According to transition-state theory on rev-vdW-DF2//r²SCAN+rVV10 (no better than guessing on published processes), the initial uptake of MoOCl4 with no inhibitor on H-passivated Si(100)-2×1 surface (one H per dimer atom) relative to amorphous SiO2 with 4.1 OH groups per nm² (precursor supplied at 10 Pa) (remark: this method missed its lab check on sticking probabilities; first steps on ideal surfaces, not a film's selectivity; one patch of a glass that a learned potential made; the limits are for a further step that takes 1 s or no time; the slab has a lower form; this approach missed its lab check on selectivity; uptake on H-terminated Si is rough) has a log10(uptake rate on H-terminated Si / uptake rate on SiO2) at 250 °C (lower bound) of -5.7, a log10(uptake rate on H-terminated Si / uptake rate on SiO2) at 400 °C (lower bound) of -5.6, a log10(uptake rate on H-terminated Si / uptake rate on SiO2) at 550 °C (lower bound) of -6.5, an upper bound on log10 of the ratio of the uptake rate on H-terminated Si to that on SiO2 at 250 °C of -2.7, an upper bound on log10 of the ratio of the uptake rate on H-terminated Si to that on SiO2 at 400 °C of -2.0 and an upper bound on log10 of the ratio of the uptake rate on H-terminated Si to that on SiO2 at 550 °C of -1.5.